Computed values

[HSE06 + spin-orbit coupling] Li3In2(PO4)3 (space group R-3), electrons as charge carriers: Seebeck coefficient at 600 K (doping 1e+18 per cm³) = -509 μV/K, Seebeck coefficient at 600 K (doping 1e+19 per cm³) = -313 μV/K, Seebeck coefficient at 600 K (doping 1e+20 per cm³) = -136 μV/K
[r²SCAN] alpha-Mg2V2O7 (space group P21/c), at 300 K: lattice thermal conductivity within one 100 nm grain (a) = 4.4 W/(m K), lattice thermal conductivity within one 100 nm grain (b) = 4.7 W/(m K), lattice thermal conductivity within one 100 nm grain (c) = 4.0 W/(m K)
[HSE06 + spin-orbit coupling] luzonite-type In0.25Ga0.75N, hole transport: Seebeck coefficient at 600 K (doping 1e+18 per cm³) = 739 μV/K, Seebeck coefficient at 600 K (doping 1e+19 per cm³) = 541 μV/K, Seebeck coefficient at 600 K (doping 1e+20 per cm³) = 344 μV/K, Seebeck coefficient at 600 K (doping 1e+21 per cm³) = 158 μV/K
[r2SCAN + spin-orbit coupling] ordered In0.2Al0.8Sb (space group Imm2): undoped conductivity over relaxation time (600 K) = 8.8e-05 ×10¹⁸ per Ω m s, undoped conductivity over relaxation time (900 K) = 0.0079 ×10¹⁸ per Ω m s
[r²SCAN] SrAgSeF (space group P4/nmm), 300 K: median speed (heat carriers along the best direction) = 1.3 km/s, median lifetime (heat carriers along the best direction) = 1.2 ps
[r2SCAN+rVV10] stannite-type Cu2CdSiTe4: rms displacement along one axis at 298 K (Cu) = 0.133 Å, rms displacement along one axis at 298 K (Cd) = 0.134 Å, rms displacement along one axis at 298 K (Si) = 0.100 Å, rms displacement along one axis at 298 K (Te) = 0.107 Å
[r2SCAN+U] double perovskite La2CoFeO6 (space group R-3): formation energy = -2.71 eV/atom
[r2SCAN + spin-orbit coupling] PbIF (space group P4/nmm): undoped Seebeck coefficient (900 K) = -687 μV/K
[r²SCAN] Ta3AlC2 (space group P6_3/mmc): plasma energy = 1.7 eV, root mean square Fermi speed = 0.48 ×10⁶ m/s, coupling weighted logarithmic mean phonon energy = 23 meV, coupling weighted root mean square phonon energy = 39 meV, lambda times mean square phonon energy = 110 meV², phonon energy below which half of lambda lies = 18 meV
[r2SCAN + spin-orbit coupling] α-Ag3VO4, electrons as charge carriers (remark: The undoped crystal's own electrons and holes change the coefficient by 10 μV/K or more up to 10¹⁸ per cm³ at 900 K, and the second set's often at heavier doping and lower temperature too. Those values hang on the gap, and on giving electrons and holes the same relaxation time. r2SCAN usually makes a gap too narrow. HSE06 gives these bands a gap of 2.03 eV): Seebeck coefficient at 600 K (doping 1e+18 per cm³) = -677 μV/K, Seebeck coefficient at 600 K (doping 1e+19 per cm³) = -479 μV/K, Seebeck coefficient at 600 K (doping 1e+20 per cm³) = -282 μV/K, Seebeck coefficient at 600 K (doping 1e+21 per cm³) = -97 μV/K
[r²SCAN] PdSnS (space group Pca21): highest polar longitudinal frequency = 318 cm-1
[HSE06 + spin-orbit coupling] Ba3SiS5 (space group Pnma), electrons as charge carriers: Seebeck coefficient at 300 K (doping 1e+18 per cm³) = -486 μV/K, Seebeck coefficient at 300 K (doping 1e+19 per cm³) = -296 μV/K, Seebeck coefficient at 300 K (doping 1e+20 per cm³) = -148 μV/K, Seebeck coefficient at 300 K (doping 1e+21 per cm³) = -63 μV/K
[HSE06 + spin-orbit coupling] Ca2PN3 (space group Cmce), electrons as charge carriers: highest power factor over relaxation time (with a coefficient of at least 100 microvolt per K, 300 K) = 5.2 ×10¹⁰ W/(m K² s)
[HSE06 + spin-orbit coupling] Ag2Ti4O9 (space group C2/m), hole transport: highest power factor over relaxation time (300 K) = 11 ×10¹⁰ W/(m K² s), highest power factor over relaxation time (600 K) = 15 ×10¹⁰ W/(m K² s), highest power factor over relaxation time (900 K) = 16 ×10¹⁰ W/(m K² s)
[r2SCAN+U and HSE06] Cs2VO(P2O7) (space group Pnma): static dielectric constant = 6.3
[HSE06] AuF3 (space group P6_122): electronic permittivity = 2.93, refractive index = 1.71, birefringence = 0.240, reflectance below the gap = 0.069, electronic polarisability = 5.54 Å³ per formula unit
[r2SCAN+U] rutile FeF2 (space group P4_2/mnm): mean on site force constant (Fe) = 189 N/m, mean on site force constant (F) = 106 N/m
[r2SCAN + spin-orbit coupling] La2Ti2O7 (space group Cmc2_1), electrons as charge carriers: highest power factor over relaxation time (with a coefficient of at least 100 microvolt per K, 300 K) = 7.0 ×10¹⁰ W/(m K² s)
[r2SCAN+rVV10] (NH4)3Ta2(NH)3Cl7 (space group Cmcm) (remark: has imaginary modes; without LO-TO splitting): highest zone-center phonon = 3527 cm-1
[r2SCAN + spin-orbit coupling] MgBeTe2 (space group I-42d), holes: Seebeck coefficient at 300 K (doping 1e+18 per cm³) = 481 μV/K, Seebeck coefficient at 300 K (doping 1e+19 per cm³) = 290 μV/K, Seebeck coefficient at 300 K (doping 1e+20 per cm³) = 128 μV/K, Seebeck coefficient at 300 K (doping 1e+21 per cm³) = 38 μV/K
[r²SCAN] NaHoS2 (space group R-3m): highest polar longitudinal frequency = 313 cm-1
[r²SCAN] TbNiGe3 (space group Cmmm): superconducting gap without 4f moments = 0.070 meV, London penetration depth without 4f moments = 57 nm, coherence length without 4f moments = 1500 nm, Sommerfeld coefficient with phonon enhancement = 4.0 mJ/(K² mol of formula units), states of both spins at Fermi level = 0.24 per eV per atom, plasma energy = 4.2 eV
[r2SCAN+rVV10] BaSn3S6 (space group P2_1/m), 300 K: frequency below which heat is carried in 100 nm grains (50%) = 41 cm-1, frequency below which heat is carried in 100 nm grains (90%) = 118 cm-1
[r²SCAN] ordered GaAs0.75P0.25 (space group P-43m): mean linear thermal expansion (1000 K) = 7.0 ppm/K, mean linear thermal expansion (1300 K) = 7.1 ppm/K